Crystal; Space group; Functional; Result
Tl₂TiW₃O₁₂; R-3m; DFT (r2SCAN); "electron eff. mass (ab plane) 0.93 m₀; electron effective mass along [001] 10 m₀"
RbMgPdF₆; Imma; DFT (r2SCAN); electron effective mass along the a axis 49 m₀
C₈H₁₀N₄O₄; P-1; r2SCAN+rVV10; "effective mass m_n* for electrons 23° away from [011] 2.4 m₀; electron effective mass at 12° from the b axis 8.0 m₀; m_n* at 11° to the bc-plane normal 21 m₀"
BiMnO3; Pnma; r2SCAN+U; "electron effective mass m_e* along the b direction 0.71 m₀; electron effective mass along [001] 5.2 m₀; electron effective mass along the a axis 5.9 m₀"
BaAcF₅; C2/c; DFT (r2SCAN); "conduction-band effective mass along the [10−1] axis 0.54 m₀; electron effective mass m_e* along the b direction 0.59 m₀; effective mass m_n* for electrons 17° away from [101] 0.61 m₀"
KBeInCl4; P21/m; r2SCAN+rVV10; "electron effective mass m_e* along the b direction 1.7 m₀; conduction-band effective mass along the [101] axis 2.7 m₀; m_e* at 21° from a 8.5 m₀"
CoPO4; Pna21; r2SCAN+U; "electron effective mass along the a axis 11 m₀; electron effective mass m_e* along the b direction 11 m₀"
TlH₂PO₃; Pna2₁; DFT (r2SCAN); "electron effective mass along [001] 0.39 m₀; electron effective mass along the a axis 1.0 m₀; electron effective mass m_e* along the b direction 1.6 m₀"
SrInNbO5; C2/c; DFT (r2SCAN); "electron effective mass m_e* along the b direction 0.50 m₀; effective mass m_n* for electrons 6° away from [101] 0.58 m₀; conduction-band effective mass along the [10−1] axis 0.95 m₀"
CuI₂Cl; P2₁/m; r2SCAN+rVV10; "electron effective mass m_e* along the b direction 1.0 m₀; effective mass m_n* for electrons 13° away from [101] 2.7 m₀; conduction-band effective mass along the [10−1] axis 6.7 m₀"
EuCmV₂O₈; I-4m2; DFT (r2SCAN); electron effective mass along [001] 25 m₀
CsTlZnF₄; P2₁/m; DFT (r2SCAN); "electron effective mass m_e* along the b direction 0.45 m₀; m_e* at 2° from a 0.54 m₀; electron effective mass at 2° from the normal to the ab plane 8.7 m₀"
NaAg₂Br₃; I4/mmm; r2SCAN+rVV10; "electron eff. mass (ab plane) 0.25 m₀; electron effective mass along [001] 0.27 m₀"
Ag₃In₂GaSe₆; C2; r2SCAN+rVV10; "electron effective mass m_e* along the b direction 0.078 m₀; electron effective mass perpendicular to that direction 0.092 m₀"
RbPuTe₂; R-3m; r2SCAN+rVV10; electron eff. mass (ab plane) 6.5 m₀
Pb2CuCl6; P21/c; r2SCAN+rVV10; "electron effective mass along [001] 9.9 m₀; effective electron mass along a* 19 m₀; electron effective mass m_e* along the b direction 34 m₀"